DFT results

r²SCAN gives the (10-11) surface of YCo5 in P6/mmm an E_surf of 2.1 J m-2.
HSE predicts that Ni2Cu2Zn3Sn in P-4m2 has a volume of 13 Å³ per atom.
r²SCAN predicts that LaAgO3 in Pnma has a shear modulus of 40 GPa and a Young's modulus of 107 GPa.
r²SCAN gives ordered Mg0.5Cd0.5As2 in Pc a shear modulus of 21 GPa and a Young's modulus of 55 GPa.
r²SCAN predicts that YFe2Ga2B in P4/mmm has a heat of formation of -0.4 eV per atom.
r²SCAN gives alpha-YAl3 a volume of 20 Å³ per atom.
r²SCAN predicts that KNa2VO4 (001) in I-42m has an E_surf of 0.7 J m-2.
r²SCAN predicts that Pd8H7 in Fm-3m has a magnetization M of 0.0 μB/atom.
r2SCAN+rVV10 gives half-Heusler LiMgSb in F-43m a magnetization M of 0.0 μB/atom.
r²SCAN predicts that Ba5PtAuAl18 in P4/nmm has a density of 4.49 g/cm^3, an E_hull (compound itself excluded from the hull) of 22 meV atom⁻¹, a cohesion energy of 3.76 eV per atom and a D(EF) of 0.33 per eV per atom.
r2SCAN+rVV10 gives Ba2Ir in P-3m1 (remark: the magnetic order is undecided) a magnetization M of 0.0 μB/atom.
SCAN predicts that AlW2O6 in P42/mnm has a heat of formation of -2.5 eV per atom.